Calculated properties

Within PET-OMAD-S+D3(BJ) (machine-learned potential), neutral antisite Ga on the As sublattice (site 2 of 3) in Ga<sub>8</sub>PAs<sub>7</sub> in Fmm2 (32-atom cell, μ<sub>i</sub> = μ<sub>i</sub>(pure element)) is found to have an E<sub>f</sub> of 2.00 eV.
Within r2SCAN, the (11-20) surface of Ga4NP2Sb in P3m1 (9.5 Å film) is found to have a mean nearest-neighbour (NN) spacing of 2.207 angstrom, a slab thickness between the outermost nuclei of 9.271 angstrom and a shortest interatomic contact of 1.837 angstrom.